Simulation summary

[DFT-HSE06] ScNi(110) slab (Pm-3m), thickness t = 8.8 Å: density of states N(E) averaged over approximately E_F ± 0.2 eV = 0.437 states/eV per atom
[r²SCAN+D4] AuGaSe2 (P42/m) (remark: doubtful: it relaxed to a cell whose proportions differ from the given one's by over 8%): theoretical widest DOS gap near the Fermi level E_F = 2.251 eV, theoretical energy gap between occupied and unoccupied states = 2.251 eV